First-principles data

Q: What does r2SCAN give for a vanadium-for-Ga substitution in monoclinic InGaZnO4 (P2/m) (ordered cation arrangement, net magnetization 0 μB (q = +2), 1 μB (q = +1)) (remark: this method missed its lab check)?
A: The (2+/+) level relative to the valence band maximum is 1.09 eV and the (2+/+) level's depth below the conduction band minimum is 0.70 eV.